First-principles data

We ran mBEEF on a silicon substitutional on nitrogen (site 1 of 7) in rhombohedral Ga6AlN7 [R3m, No. 160] (4.76% Si-doped) (remark: doubtful: the moment doesn't fit the electron count, so bands are partly filled on this k-mesh) and found that its net spin moment of the cell is 0.750 μB and its largest spin moment on one atom is 0.147 μB.

When a niobium substitutional on tin in orthorhombic CaSnO3 (calcium tin oxide) [Pnma, No. 62] (1 out of 8) is calculated with HSE06 (remark: doubtful: it includes the strain energy of another functional's geometry), the substitution energy is -2.29 eV.

When tetragonal SrScAs (100) [I4/mmm, No. 139] (4.4 Å thick) is calculated with r2SCAN, the work function is 2.91 eV.

When monoclinic PbCuF4 [C2/m, No. 12] is calculated with HSE06, the calculated band gap is 3.75 eV.

We ran r2SCAN on a tellurium substitutional on antimony (site 2 of 2) in monoclinic ordered Ga0.25Al0.75P0.5Sb0.5 [Cm, No. 8] (1 out of 12) and found that its lattice constant a is 13.53 Å, its lattice constant b is 4.123 Å, its lattice constant c is 7.157 Å, its mean distance from the doped site to its 4 nearest neighbours is 2.727 Å and its change in volume per atom is 0.247 %.

When a lithium substitutional on vanadium in V2GaC MAX phase (1 out of 16) is calculated with PBEsol, the density of states within about 0.4 eV of the Fermi level is 0.535 states/eV per atom.

When a gadolinium substitutional on titanium in ramsdellite titania [Pnma, No. 62] (1 out of 8) is calculated with PBEsol, the substitution energy is 2.26 eV.

When a nickel substitutional on iridium in a sheet of IrSF (1 out of 12) is calculated with r2SCAN+rVV10, the net spin moment of the cell is 1 μB and the largest spin moment on one atom is 1.177 μB.

When an oxygen substitutional on boron in AlB2-type yttrium diboride [P6/mmm, No. 191] (1 out of 16) is calculated with r2SCAN, the lattice constant a is 3.330 Å, the lattice constant c is 3.828 Å, the mean distance from the doped site to its 3 nearest neighbours is 2.167 Å and the change in volume per atom is 0.752 %.

We ran r2SCAN on Cr substituting for Nb in NbAs2 [C2/m] (16.7% Cr) and found that its lattice constant a is 9.328 Å, its lattice constant b is 3.400 Å, its lattice constant c is 7.798 Å, its mean distance from the doped site to its 11 nearest neighbours is 2.829 Å and its change in volume per atom is -1.609 %.

When a neutral zinc monovacancy (site 3 of 7) in rhombohedral Zn7S4Te3 [R3m, No. 160] (supercell of 42 atoms) is calculated with HSE06 (remark: doubtful: the moment doesn't fit the electron count, so bands are partly filled on this k-mesh), the calculated widest gap near the Fermi level is 1.776 eV, the calculated gap between filled and empty levels is 0.000 eV, the net spin moment of the cell is 1 μB and the largest spin moment on one atom is 0.186 μB.

We ran HISS on the (10-11) face of rhombohedral MgZrO3 (magnesium zirconate) [R-3, No. 148] (8.8 Å thick) and found that its electron affinity is 1.95 eV.

We ran r2SCAN on a neutral Sc vacancy in ScPd6Sb [P4/mmm] (32-atom cell) and found that its density of states within about 0.4 eV of the Fermi level is 0.487 states/eV per atom.

When tetragonal V3B2 (100) [P4/mbm, No. 127] (5.7 Å thick) is calculated with PBEsol, the density of states within about 0.2 eV of the Fermi level is 0.900 states/eV per atom.

When monoclinic Ge2SnTe4 (110) [C2/m, No. 12] (3.9 Å thick) is calculated with MS1, the calculated band gap is 0.00 eV.

We ran r2SCAN on monoclinic BiAs3Se6 (010) [P21/m, No. 11] (3.8 Å thick) and found that its electron affinity is 3.87 eV.

When chalcopyrite ZnGeSb2 [I-42d] is calculated with r2SCAN, the volume is 28.5 Å³/atom.

We ran PBEsol on rhombohedral ordered AlP0.2As0.2Sb0.6 [R3m, No. 160] and found that its calculated band gap is 0.33 eV.

When trigonal AlGeP (11-20) [P3m1, No. 156] (9.8 Å thick) is calculated with TM (remark: doubtful: it includes the strain energy of another functional's geometry), the surface energy is 1.06 J/m2.

When a neutral magnesium monovacancy in hexagonal Mg3Ag3Sn [P63/m, No. 176] (28-atom supercell, elemental reference states) is calculated with r2SCAN+SOC (remark: doubtful: it includes the strain energy of another functional's geometry), the defect formation energy is 0.69 eV.

We ran r2SCAN+D3(BJ) on the (100) face of tetragonal MgSO4 (magnesium sulphate) [I-4, No. 82] (10.4 Å thick) and found that its calculated band gap is 5.57 eV.

When a manganese substitutional on copper in hexagonal delafossite ScCuO2 (1 out of 8) is calculated with AK13, the net spin moment of the cell is 4 μB and the largest spin moment on one atom is 3.987 μB.

When a neutral sulfur monovacancy (site 2 of 2) in tetragonal La5AgS8 [I-4, No. 82] (28-atom supercell, elemental reference states) is calculated with SCAN+rVV10 (remark: doubtful: it includes the strain energy of another functional's geometry), the defect formation energy is 3.60 eV.

We ran optPBE-vdW on V4Ru3Co [P4/mmm] and found that its net moment is 0.20 μB/atom.

When the (10-11) face of hexagonal MnGe (manganese monogermanide) [P6/mmm, No. 191] (10.8 Å thick) is calculated with PBEsol, the work function is 4.65 eV.

When triclinic Ag4Te11SI4 [P1, No. 1] (close dopant pair) is calculated with HSE06, the lattice constant a is 10.39 Å, the lattice constant b is 10.14 Å, the lattice constant c is 16.23 Å and the shortest distance between the two S atoms is 2.057 Å.

We ran HSE06 on monoclinic Zr8Ir3Rh3Co2 [Cm, No. 8] and found that its calculated band gap is 0.00 eV.

We ran SG4 on monoclinic InGa2As3 (100) [C2, No. 5] (12.3 Å thick) (remark: doubtful: it includes the strain energy of another functional's geometry) and found that its surface energy is 0.58 J/m2.

We ran PBEsol on Cu2CdGeS3Se [Cm] and found that its bulk modulus is 76 GPa.

We ran PBEsol on a neutral Al vacancy in Ag7Al [P4/mmm] (32-atom cell) and found that its density of states within about 0.4 eV of the Fermi level is 0.291 states/eV per atom.

We ran HSE06 on the (11-20) surface of Ni2CuAl5 [R3m] (5.6 Å film) and found that its work function is 4.29 eV.

When a neutral F vacancy (site 3 of 3) in MgCoF5 [C2/c] (28-atom cell) is calculated with MS0 (remark: not the ground state), the net spin moment of the cell is 15 μB and the largest spin moment on one atom is 3.237 μB.